Compound & Space group & Method & Density [g/cm³] & Energy above competing phases [meV/atom] & Cohesive energy [eV/atom] & States at Fermi level [per eV per atom] \\
\hline
NbCrP3 & C2/m & r2SCAN+rVV10 & 5.55 & 78 & 4.87 & 0.38 \\